Na2MoO4 [C2/m, No. 12] was studied in r²SCAN, where its energy gain on self-trapping of an excess electron equals 1.18 eV, its depth of the electron polaron state below the conduction band minimum equals 2.71 eV and its depth of the self-trapped electron level on Mo equals 2.71 eV. Within GGA-PBEsol, the cation-first Zn2Cd2S3Te/Ga3InAs3Sb interface with Ga3InAs3Sb under −1.5% strain is found to have an abs(ε_barrier) of 0.492 %. CsSrF3 [R-3c, No. 167] (element: F, temperature: 800, vacancies: 0) was studied in PET-MAD corrected by r²SCAN, by classical dynamics (remark: an upper limit), where its log₁₀ F tracer diffusivity (or upper bound) in the defect-free crystal at 800 K from MD with a DFT-corrected potential equals -8.62 cm²/s and its base-10 logarithm of the partial ionic conductivity of fluorine at 800 K with no defects introduced (value or upper bound) equals -3.82 log₁₀ of S/cm. La3Pb [Pm-3m, No. 221] was studied in GGA-PBE, where its net magnetic moment μ equals 0.0 Bohr magnetons per atom. the NiBe(100) surface [Pm-3m, No. 221] (NSP calculation) was studied in r²SCAN, where its E_surf equals 2.8 J m⁻². the SrCdGeS4(100) surface [I-4, No. 82] was studied in r²SCAN, where its IE (semilocal DFT) equals 6.37 eV and its χ (semilocal DFT) equals 4.14 eV. NbRhSb [Pnma, No. 62] was studied in r²SCAN, where its net magnetic moment μ equals 0.0 Bohr magnetons per atom. Within r²SCAN, Na4SiO4 [P-1] is found to have a ΔEf of -2.3 eV atom⁻¹. When it is measured, the formation enthalpy is -507.25 kcal/mol (298 K, crystalline, from the elements). LaLuSeS2 [Pnma, No. 62] was studied in HSE, where its theoretical smallest valence-to-conduction band separation at the same k-point equals 2.71 eV. Y2Ru2Rh3B4 [Fmmm] was studied in r²SCAN, where its ΔEf equals -0.7 eV atom⁻¹. Within GGA-PBE, the BaHfSe3(10-10) surface [P63/mmc, No. 194] is found to have a vacuum work function of 4.3 eV. Li2TeO4 [P2, No. 3] was studied in r²SCAN, where its net magnetic moment μ equals 0.0 Bohr magnetons per atom. Within our DFT code (PBEsol), HfO2: monoclinic HfO2 with 1 N, 1 Si and 1 H added, and 1 O removed, in charge state +2, structure a13fbc is found to have an energy relative to the initial configuration of -0.02 eV. TlPbPO4 [Pnma, No. 62] was studied in r²SCAN, where its conduction-band density of states effective mass equals 2.45 m0, its electron effective mass in the lightest direction equals 0.77 m0, its electron effective mass in the heaviest direction equals 1.76 m0, its vertical energy gap from the conduction band edge to the next band up equals 0.05 eV, its density of states effective mass of holes mdh equals 7.04 m0 and its hole effective mass in the lightest direction equals 1.31 m0. Within r²SCAN, ScRuSi [P-62m] is found to have a ΔEf of -1.0 eV atom⁻¹. Within our DFT code (r²SCAN, Freysoldt), 10^18 cm⁻³ Si in AlGaN with 38% Al, grown at 1300 °C and Δμ(N) = −1 eV is found to have a log10 of the free electron concentration in cm⁻³ of 17.84, a log₁₀(([V_cat]_free + [V_cat]_bound)/cm⁻³) of 8.294 and a donor supersaturation of -0.797 eV. Within r²SCAN+rVV10, PbHfO4 [P-421m, No. 113] is found to have a ρ of 9.43 g/cm3 and a cohesive energy Ec of 5.92 eV atom⁻¹. Within r²SCAN, PrFe2P2 [I4/mmm, No. 139] (remark: 4f moments left out) is found to have a net magnetic moment μ of 0.0 Bohr magnetons per atom. the Pd2ZrAl(10-10) surface [P63/mmc, No. 194] was studied in r²SCAN, where its E_surf equals 1.8 J m⁻². BaSnPoO6 [P312, No. 149] was studied in HSE, where its theoretical smallest valence-to-conduction band separation at the same k-point equals 3.19 eV. LiYCu2P2 [P-3m1, No. 164] was studied in r²SCAN, where its ΔEf equals -0.9 eV atom⁻¹. Al2O3: α-Al2O3 with 2 C, 1 O and 1 Si added, and 3 Al removed, in charge state +1, structure fd6a2f was studied in our DFT code (PBEsol), where its energy relative to the initial configuration equals 1.49 eV. Within r²SCAN, NaCl-type TlI is found to have a ΔEf of -0.8 eV atom⁻¹. In the lab, TlI (Cmcm) shows a formation enthalpy of -124 kJ/mol. Within GGA-PBE, Cu Σ5(100) twist with Ag and Zr is found to have an interfacial work of separation of 2.38 J m⁻², an E_seg of -0.677 eV per solute, an embrittling potency ΔE_emb of -0.125 eV per solute and an E_seg of the least bound solute of -0.377 eV. the CsRh2P2(001) surface [I4/mmm, No. 139] (alternative termination) was studied in r²SCAN, where its E_surf equals 0.6 J m⁻². Co3BeGa2 [P-3m1, No. 164] was studied in GGA-PBE, where its ρ equals 8.20 g/cm3, its decomposition energy ΔEd (compound minus competing phases) equals 8 meV atom⁻¹, its cohesive energy Ec equals 4.27 eV atom⁻¹ and its total density of states (TDOS) at EF equals 0.33 per eV per atom. A hydrogen interstitial defect in NaInSe2 [R-3m, No. 166] was studied in the study of a defect (r²SCAN, against HSE06's band edges), where its energy of formation of the defect with the Fermi energy at the gap centre, in the growth limit that favours it equals 1.29 eV and its formation energy of H_i⁺ at the VBM equals 0.37 eV. the BiRhTe(100) surface [P21/c, No. 14] was studied in r²SCAN+rVV10, where its E_surf equals 0.7 J m⁻². CrTh2N3 [Immm, No. 71] was studied in r²SCAN, where its net magnetic moment μ equals 0.0 Bohr magnetons per atom. KAg2Si2 [I4/mmm, No. 139] was studied in GGA-PBE, where its ΔEf equals 0.1 eV atom⁻¹. Within r²SCAN, the (001) surface of SrCa2SnO [P4/mmm] is found to have an E_surf of 0.9 J m⁻². Ge:Ga,Sb grown at 900 °C with [Ga] = 10^20 cm⁻³ and [Sb] = 10^18.8 cm⁻³ was studied in VASP (PBEsol with hybrid band edges), where its common logarithm of the number of holes per cubic centimeter equals 19.97, its base-10 logarithm of the equilibrium solubility in cm⁻³ equals 20.67 and its supersaturation Δμ equals -0.357 eV.